compound; case; theory; remark; result
Cu(111) (clean surface); ordered monolayer of the carboxylic acid C13H10O2 (R-COOH → RCOO* + ½ H2, R = biphenyl-4-yl), 5.21 molecules per nm², 2 per cell; rev-vdW-DF2; "this kind of calculation missed its lab check; such changes were mostly too negative"; work-function modification Δϕ due to the coating -1.78 eV
W(110) (clean surface); ordered monolayer of the sulfonic acid C8H18O3S (R-SO3H → RSO3* + ½ H2, R = octyl), 4.04 molecules per nm², 2 per cell; optB88-vdW on rev-vdW-DF2 geometries; "this kind of calculation missed its lab check; such changes were mostly too negative; noisy by about 0.05 eV"; work-function modification Δϕ due to the coating -3.24 eV
bare Mo(110); ordered monolayer of the carboxylic acid C7H6O2 (R-COOH → RCOO* + ½ H2, R = phenyl), 4.09 molecules per nm², 2 per cell; optB88-vdW on rev-vdW-DF2 geometries; "this kind of calculation missed its lab check; such changes were mostly too negative; noisy by about 0.05 eV; a carboxylate has bent over, and binds through its carbon too"; work-function modification Δϕ due to the coating -0.85 eV
pristine (0001) face of the α polymorph of Al2O3; ordered monolayer of the amine C4H11N (R-NH2 → RNH2*, R = butyl), 5.11 molecules per nm², 1 per cell; optB88-vdW on rev-vdW-DF2 geometries; "this kind of calculation missed its lab check; such changes were mostly too negative"; work function change upon coating (vacuum level shift, no band bending) -3.71 eV